Task: estimate the DFT-r2SCAN result for HMnOI (Pmc21).
Answer: V/N 17.0 Å^3/atom

Q: What does optB88-vdW give for tetragonal Hf4AgIn3 (I4/mmm) (remark: doubtful: it includes the strain energy of another functional's geometry)?
A: The formation energy is -0.09 eV/atom.

Q: What does DFT-PBEsol give for monoclinic Ga2PAs (Cm) (remark: without LO-TO splitting)?
A: The highest optical phonon frequency at Γ is 362 cm^-1.

Task: estimate the SOGGA result for trigonal Zr2V2SSe7 (P3m1).
Answer: average DOS within approximately ±0.4 eV of the Fermi level 0.503 states/eV per atom, spin polarisation near the Fermi level -12.16 % and largest single-site spin moment (m_max) 0.978 μB